DFT results

When gaseous TaO(OMe)2 (name: dimethoxooxotantalum) is calculated with binary-encounter-Bethe (BEB) theory on Hartree-Fock orbitals with an ωB97M-V threshold (remark: not checked against measurements; Hartree-Fock's electronic state may differ from DFT's), the total electron-impact ionization cross section at 8 eV is 0.0280 Å², the total electron-impact ionization cross section at 10 eV is 0.288 Å², the total electron-impact ionization cross section at 12 eV is 0.525 Å², the total electron-impact ionization cross section at 15 eV is 1.64 Å², the total electron-impact ionization cross section at 20 eV is 4.20 Å² and the total electron-impact ionization cross section at 30 eV is 8.48 Å².

We ran r2SCAN on r2SCAN+rVV10 geometries on a surface Ga atom (bonded to F and 3 N; 1.7 Å below the surface's top heavy atom; one of 3 alike) of partially F-terminated GaN(0001) (three F to every four top Ga atoms) (remark: the slab has an unscreened polarization field) and found that its Bader charge of Ga (ground state) is 1.73 e and its Bader charge of Ga (with the core hole, counting its charge) is 2.07 e.

When a surface Al atom (bonded to F and 2 O, and to Cl of the adsorbate; 1.0 Å below the adsorbate-free surface's top heavy atom) beside intact adsorbed TaCl5 on amorphous Al2O3 with 7.2 F per nm² (coverage 0.90 per nm²) is calculated with r2SCAN+rVV10 (remark: one small patch, and a learned potential made the glass; the surface is metastable, as it has a lower form; a bond of the surface opens), the bond length Al-F is 1.64 Å, the shortest bond length Al-O is 1.74 Å, the longest bond length Al-O is 1.80 Å and the bond length Al-Cl (to the adsorbate) is 2.19 Å.

We ran r2SCAN+rVV10 on Si(OEt)4 adsorbed on Ir(111), with a quarter layer of O in fcc hollows (2×2) (coverage 0.98 × 10¹⁴ cm⁻², molecular state) (remark: not checked against measurements; at best metastable, as a reacted form is lower in r2SCAN+rVV10) and found that its adsorption energy (negative if bound) is -1.52 eV.

When the etch step *ZnCl + HCl(g) → *ZnCl-Cl + H (on 1 O) (HCl splitting its H-Cl bond; once the site has reacted with 1 HCl) on bare a-InGaZnO<sub>4</sub> (at a site with one Zn that starts bonded to O at 1.96, O at 1.97, O at 2.05 and Cl at 2.30 Å, 1.16 nm² cell) is calculated with RPBE//r2SCAN+rVV10 (remark: not checked against measurements; a barrierless path may exist; one patch of a glass that a learned potential made; the reference surface relaxed to a lower form), the activation barrier (from the adsorbed state) is 0.17 eV, the transition-state energy (relative to the separated reactants) is 0.13 eV and the reverse barrier is 0.57 eV.

We ran optB88-vdW//r2SCAN+rVV10 on the reaction C6H11O* + H2 → C6H12O + H* at a full inhibitor layer of 3-hexyne (bound by hexyne + H* → C6H11*; 3.0 per nm²) on hydroxylated monoclinic ZrO<sub>2</sub>(-111) facet bearing 4.5 bridging OH groups per square nanometer (lateral cell area: 1.33 nm²) (remark: r2SCAN+rVV10 missed its lab check on layers' densities and losses; a higher saddle may lie on the way) and found that its activation barrier (from the adsorbed state) is 1.31 eV and its transition-state energy (relative to the separated reactants) is 1.24 eV.

When the aqueous conversion of [W(OH)2(H2O)4]²⁺ (octahedral, triplet) to [WO(H2O)5]²⁺ (octahedral, singlet) (balanced with H2O(l)) is calculated with r2SCAN-D4/SMD//B3LYP-D4 with no outer waters (remark: not checked against measurements), the standard Gibbs energy change at 25 °C is 18.7 kJ/mol.

We ran DFT (LDA) on Ce-doped polar orthorhombic Hf<sub>0.5</sub>Zr<sub>0.5</sub>O<sub>2</sub> (Pca2₁) with Ce on 6.25% of cation sites (Hf<sub>15</sub>Zr<sub>15</sub>Ce<sub>2</sub>O<sub>64</sub> SQS (one configuration), (111) film strained biaxially by -1%, collective polarization reversal, anions crossing the cation planes, Pbcm-mediated) (remark: not checked against measurements) and found that its switching barrier is 139.3 meV per formula unit, its energy of the reversed state relative to the start, with the dopants left in place is 3.2 meV per formula unit and its spontaneous polarization (half the charge switched along c) is 67.6 μC/cm².

We ran transition-state theory on optB88-vdW//r2SCAN+rVV10 on methoxytrimethylsilane adsorbed on clean (110) surface of molybdenum (lateral cell area: 1.12 nm²) (remark: not checked against measurements) and found that its Arrhenius activation energy of molecular desorption (250 °C) is 0.86 eV, its log10 of the rate constant of molecular desorption in s⁻¹ (150 °C) is 7.8, its log10 of the rate constant of molecular desorption in s⁻¹ (250 °C) is 9.7, its log10 of the rate constant of molecular desorption in s⁻¹ (350 °C) is 11.0 and its log10 of the rate constant of molecular desorption in s⁻¹ (450 °C) is 12.0.

We ran r2SCAN+rVV10 on the etch step *RhBr + *Br → RhBr2(g) (the Rh is an adatom, and takes Br from the terrace) on Rh(111) with 4.0 Br per nm² on its terrace (0.99 nm² cell) (remark: another form of the site takes a further ligand with no barrier; r2SCAN+rVV10's magnetism here may be an artefact) and found that its zero-point correction to the activation barrier is 0.00 eV.

We ran r2SCAN with semicore states on an O atom (bonded to 1 In and 3 Zn at 2.02 to 2.17 Å) (the lower in coupling of 2 such) in indium zinc oxide (amorphous, 1 In per 3 Zn) (quenched structure 4, no defects) (remark: such values missed their lab check; a learned potential made the glass) and found that its quadrupole coupling C_Q of ¹⁷O is -0.56 MHz.

When the reaction Si-CH3 + H2O → Si-OH + CH4 of one molecule with one Si-CH3 bond in organosilica glass (SiCOH) with Si:CH3 = 3:2 (model composition Si<sub>27</sub>C<sub>18</sub>O<sub>45</sub>H<sub>54</sub>) (representative scissile bond of 1.84 Å, attacked Si center bearing 3 O and 1 C, departing C bearing 3 H and 1 Si, angled 110°, 111° and 111° from that bond) is calculated with PBE0-D3(BJ) on r2SCAN+rVV10 geometries (remark: not checked against measurements; the glass is a bond-switching model), the energy of the molecule beside the bond before it reacts (relative to the free gas and the empty glass) is -0.36 eV.

When Br at the O position in α-NbO<sub>2</sub> (Wyckoff position 16f, coordinated by 3 Nb at 2.04 Å on average) is calculated with DD-RSH-CAM (remark: a lower state may be missing; this method missed its lab check on levels), the zero phonon line (hole capture at charge 0) is 1.04 eV, the relaxation energy (hole capture at charge 0) is 0.42 eV, the mean phonon energy (hole capture at charge 0) is 70 meV, the lower bound on the Huang Rhys factor (hole capture at charge 0) is 6.0, the classical barrier to nonradiative capture (hole capture at charge 0) is 0.23 eV and the emission peak if radiative (hole capture at charge 0) is 0.62 eV.

When the reaction SiHBr3* → SiHBr2* + Br* on Si-terminated tetragonal WSi2(112) is calculated with RPBE//rev-vdW-DF2, the energy of the transition state relative to the gas-phase reactant is 0.77 eV.

We ran HSE06+rVV10 on r2SCAN+rVV10 geometries on one Ti atom on unsupported monolayer 1H-MoS<sub>2</sub> with a 21.8° tilt boundary of pentagon-heptagon pairs, S-S bonded (relaxed adsorbed position, 120 atoms per periodic cell of the sheet) (remark: the cell has a second, opposite boundary) and found that its highest filled level relative to the vacuum (on the atom's side) is -5.80 eV and its lowest empty level relative to the vacuum (on the atom's side) is -5.43 eV.

When a free pair of neutral calcium and iron atoms (lowest-energy state found, with respect to the isolated atoms) is calculated with scalar-relativistic CCSD(T) (remark: not checked against measurements), the interaction energy (2 Å apart) is 1.756 eV and the interaction energy (2.2 Å apart) is 0.945 eV.